Calculated properties

Calculations on a neutral Sn vacancy defect (site 2 of 3) in Au₂Cu₃InSn₆ (No. 164) (36-atom cell, μi = μi(pure element)) with SOGGA11 (remark: doubtful: it includes the strain energy of another functional's geometry) yield a formation energy of 1.42 eV.
With DFT-LDA, we obtain for a neutral Y vacancy defect (site 2 of 3) in Y₅SiSe₅ (No. 2) (33-atom cell, μi = μi(pure element)) (remark: doubtful: it includes the strain energy of another functional's geometry) a formation energy of 4.13 eV.
With GGA-PBEsol, we obtain for a neutral S-on-Se antisite in Cu2CdSnS3Se (Cm) (32-atom cell, from the pure elements) a formation energy of -0.20 eV.
Calculations on a neutral Ni-on-Pt antisite in Fe3PtNi4 (Pmmm) (32-atom cell, from the pure elements) with PET-OMat-S (machine-learned potential) yield a formation energy of 0.12 eV.
With GGA-PBEsol, we obtain for neutral antisite Pd on the Pt sublattice (site 3 of 5) in WPt₁₄Pd (No. 123) (32-atom cell, μi = μi(pure element)) a formation energy of -0.03 eV.
Calculations on a neutral Sr vacancy defect in SrPO₃F (No. 14) (24-atom cell, μi = μi(pure element)) with TM (remark: doubtful: it includes the strain energy of another functional's geometry) yield a formation energy of 11.29 eV.
Calculations on a neutral Fe vacancy in Ba3Fe2O5Te (P4/mmm) (33-atom cell, from the pure elements) with GGA-PBEsol (remark: not the ground state) yield a formation energy of 0.99 eV.
Calculations on a neutral Ti vacancy defect (site 3 of 4) in Ti₇CN₆ (No. 12) (42-atom cell, μi = μi(pure element)) with DFT-LDA (remark: doubtful: it includes the strain energy of another functional's geometry) yield a formation energy of 4.18 eV.
With PET-OMAD-S (machine-learned potential), we obtain for a neutral native Cu interstitial in SrPtCuAs₂ (No. 129) (30-atom cell, μi = μi(pure element)) a formation energy of 1.52 eV.
Calculations on a neutral Ag vacancy in ScAgPtO4 (Imma) (28-atom cell, from the pure elements) with r2SCAN+D3(BJ) yield a formation energy of 1.31 eV.
Calculations on a neutral O vacancy (next to 1 Se) in CaH4SeO6 (C2/c) (24-atom cell, from the pure elements) with optB88-vdW yield a formation energy of 0.35 eV.
Calculations on a neutral In vacancy in InTe (Fm-3m) (32-atom cell, In-rich) with MACE-MPA-0 (machine-learned potential) yield a formation energy of 0.41 eV.
With GGA-PBEsol, we obtain for a neutral Ru vacancy defect in YRu₂GeP (No. 107) (25-atom cell, μi = μi(pure element)) a formation energy of 1.78 eV.
Calculations on a neutral Y vacancy in YPd6Al (P4/mmm) (32-atom cell, from the pure elements) with PET-OMat-S (machine-learned potential) yield a formation energy of 4.97 eV.
With PET-OMat-S+D3(BJ) (machine-learned potential), we obtain for a neutral In-on-Na antisite (site 1 of 2) in Na2InBiI6 (R3) (40-atom cell, from the pure elements) a formation energy of 1.88 eV.
With MACE-MPA-0 (machine-learned potential), we obtain for a neutral H interstitial in SrSnGeO5 (C2/c) (32-atom cell, from the pure elements) a formation energy of -0.02 eV.
Calculations on neutral antisite La on the Zn sublattice (site 1 of 3) in La₂Ag₃Zn₄In (No. 115) (30-atom cell, μi = μi(pure element)) with HSE06 hybrid DFT (remark: doubtful: it includes the strain energy of another functional's geometry) yield a formation energy of 1.11 eV.
With r2SCAN+D3(BJ), we obtain for a neutral Cu interstitial defect in PbBrI (No. 166) (24-atom cell, μi = μi(pure element)) a formation energy of 2.29 eV.
With GGA-PBEsol, we obtain for a neutral In vacancy defect in Zr₆AgIn (No. 200) (32-atom cell, μi = μi(pure element)) a formation energy of 3.89 eV.
Calculations on a neutral Ge vacancy defect (site 3 of 4) in SnGe₄Se₄Te (No. 8) (30-atom cell, μi = μi(pure element)) with PET-OMAD-S (machine-learned potential) yield a formation energy of 0.20 eV.
With MS-PBEl, we obtain for a neutral Zr vacancy defect in Zr₂VCo₃ (No. 166) (24-atom cell, μi = μi(pure element)) (remark: doubtful: it includes the strain energy of another functional's geometry) a formation energy of 2.10 eV.
Calculations on a neutral Ca vacancy defect in CaCo₂SiGe (No. 107) (25-atom cell, μi = μi(pure element)) with HSE06 hybrid DFT (remark: doubtful: it includes the strain energy of another functional's geometry) yield a formation energy of 3.71 eV.
Calculations on a neutral Li interstitial in Nb2W2STe7 (P3m1) (36-atom cell, from the pure elements) with DFT-LDA (remark: doubtful: it includes the strain energy of another functional's geometry) yield a formation energy of -1.49 eV.
With DFT-LDA, we obtain for neutral antisite Ge on the Ca sublattice in Ca₃Ru₄Ge₄ (No. 217) (44-atom cell, μi = μi(pure element)) (remark: doubtful: it includes the strain energy of another functional's geometry) a formation energy of 2.44 eV.